formula, space group, case, functional, remark, result
Zn₂Sr₂O₂SeS, "P3m1, #156", N substitutional on Se, r2SCAN with HSE06 band edges, further charges may be stable, (0/−) thermodynamic transition level above the valence band edge 0.97 eV; (0/−) thermodynamic transition level below the conduction band edge 2.13 eV
Cr₂XeF₁₀, "P-1, #2", -, r2SCAN+U+rVV10, -, monolayer EA 7.05 eV; net moment μ_net of the free-standing layer 2 μB per formula unit; layer height h from lowest to highest nucleus 7.32 Å; repeat distance per layer in the bulk 8.26 Å; closest atomic contact between neighboring layers 2.74 Å
IrAg₂TlBr₈, "P2/m, #10", -, r2SCAN+rVV10, -, energy above the convex hull 1 meV per atom; energy of cohesion 2.81 eV atom⁻¹; density 6.31 g/cm3; formation enthalpy with spin-orbit coupling -0.460 eV atom⁻¹
PdLaSbO₆ (0001) surface, "P-31c, #163", "top layer a half-occupied layer of La, then 3 O", DFT-r2SCAN, -, surface energy γ 1.37 J m-2
half-Heusler titanium cobalt antimonide, -, C substitutional on Sb, r2SCAN with HSE06 band edges, -, number of unpaired electrons in the +3 charge state 0.00; number of unpaired electrons in the +1 charge state 0.00; number of unpaired electrons in the 0 charge state 1; number of unpaired electrons in the -1 charge state 0.00
alpha-gallium sesquioxide, -, Mn substitutional on Ga, DFT-HSE06, -, (+/0) thermodynamic transition level above the valence band edge 2.41 eV; (+/0) thermodynamic transition level below the conduction band edge 2.21 eV; (0/−) thermodynamic transition level above the valence band edge 3.32 eV; (0/−) thermodynamic transition level below the conduction band edge 1.30 eV
inverse perovskite InSc₃N (110) surface, -, "top layer a half-occupied layer of Sc, then ScInN", DFT-r2SCAN, -, vacuum work function 2.79 eV
Ti₅B₆ (001) surface, "Cmmm, #65", "top layer Ti₂B₄, then Ti₃B₂", DFT-r2SCAN, -, vacuum work function 4.36 eV
Ag3SbBr8, R-3m, -, r2SCAN+rVV10, -, atomic volume 28.0 A^3/atom
CdSnAs1.25P0.75, I-42d, random alloy, r2SCAN+rVV10, -, atomic volume 26.9 A^3/atom
CuAu-ordered copper indium disulfide, -, "vanadium substitutional on Cu, at the allowed chemical potentials that minimize its formation energy", r2SCAN with HSE06 band edges, further charges may be stable, formation energy E_f of the defect with charge +2 for a Fermi level at the top of the valence band -0.04 eV; formation energy E_f of the defect with charge +1 for a Fermi level at the top of the valence band 0.56 eV
SrMo₀.₂₅Fe₀.₇₅O₃, "P4/mmm, #123", random mixed crystal, DFT-HSE06, -, calculated band gap E_g 1.13 eV